Simulation summary

ZnInGaO₄ (space group R3m), Co_Ga center, ordered model, neutral, 2 unpaired electrons, 1e20 defects/cm³, averaged over directions / HSE06 (partly with r²SCAN force constants) + T-matrix and Boltzmann transport (remark: the same calculation in r2SCAN missed its lab check; leaves out scattering by the defect's spin or reorientation; the real, disordered material conducts heat much less well) / lattice thermal conductivity at 200 K 43.7 W/(m K) / lattice thermal conductivity at 400 K 17.5 W/(m K) / lattice thermal conductivity at 600 K 10.9 W/(m K)
α-cristobalite SiO2(101) with 4.9 single silanols per nm², reaction O-SiMe3* + AlMe2(OiPr) → O-AlMe(OiPr)* + SiMe4 (inhibitor's displacement; following O-H* + SiMe3(NMe2) → O-SiMe3* + HNMe2; the grafted Si is bonded to one O of the surface), 1.63 nm² cell / ωB97M-V//r²SCAN+rVV10 (remark: not checked against measurements; a higher saddle may lie on the way) / activation barrier (from the adsorbed state) 1.93 eV / transition-state energy (relative to the separated reactants) 0.38 eV / reverse barrier (from the adsorbed products) 2.12 eV
clean Ru(0001), reaction C2H5S* → C2H5* + S* at a full inhibitor layer of ethanethiol (bound by EtSH → C2H5S* + ½ H2; 6.3 per nm²), 1.57 nm² cell / transition-state theory on r²SCAN+rVV10 (remark: this method missed its lab check on layers' densities and losses) / Arrhenius activation energy of the forward reaction (250 °C) 0.82 eV / log10 of the prefactor of the forward reaction in s⁻¹ (250 °C) 13.1 / log10 of the rate constant of the forward reaction in s⁻¹ (250 °C) 5.2 / log10 of the forward rate per site in s⁻¹, ignoring the reverse reaction (250 °C) 5.2
monoclinic HfO2 (space group P21/c), N on O's site next to N on O's site, charge +2, spin 1, on the O site with 3 Hf at a mean 2.08 Å and the O site with 3 Hf at a mean 2.08 Å, about C1 symmetry, nucleus: Hf with 6 O at 2.06 to 2.22 Å and 1 N at 2.26 Å, 2.26 Å from the atom with the most spin / r²SCAN on HSE06 geometries / net spin on the atom (in its Voronoi cell) 0.033 electrons